a free-standing (001) film of 12 cation layers cut from polar orthorhombic (Pca21) HfO2, polar axis c, bare, faces named by its polarization as cut by PBEsol on r2SCAN+rVV10 geometries (remark: not checked against measurements) -> total energy of the corresponding bulk phase relative to the bulk m-phase (P21/c) 60.0 meV per cation
a free-standing (101) film of 8 cation layers cut from polar orthorhombic (Pca21) Hf0.5Zr0.5O2, polar axis c, Hf and Zr in alternate planes, with 1 × (O replaced by NH) on each face per 37 Å² cell by LDA on r2SCAN+rVV10 geometries (remark: not checked against measurements) -> total energy of the corresponding bulk phase relative to the bulk m-phase (P21/c) 43.3 meV per cation